{"formula": "rhombohedral Pd12PtCu6", "sg": "R-3", "xc": "r2SCAN", "bulk elastic modulus [GPa]": 182}